First-principles data

Crystal & Space group & System & Functional & Result \\
\hline
Ba5 O2 Sb2 & P4/mmm & at T = 300 K & r2SCAN+rVV10 & ω at 50% κ$_{ph}$ accumulation 38 1/cm; ω at 90% κ$_{ph}$ accumulation 164 1/cm \\
LiGaBr3 & P21/m & - & r2SCAN+rVV10 and r2SCAN & electron Fröhlich coupling constant 4.13; e⁻ polaron binding energy 125 meV; conduction-band polaron mass 3.6 m_e; hole Fröhlich coupling constant 6.09; average LO phonon energy 28 meV \\